First-principles data

Formula	Symmetry	System	Functional	Cell volume per atom [Å³ per atom]
cubic H3 K1 Sr1	Pm3̄m, no. 221	-	PET-OMat-S (machine-learned potential)	19.7
TaVC2	P4/mmm	-	PW91	10.3
orthorhombic Hf1 O4 Sn1	Cmmm, no. 65	uniaxial [010] strain of -2%	GGA-PBEsol	12.1
hexagonal In2 La2 Li1 Zn1	P6̄m2, no. 187	-	GGA-PBE	26.4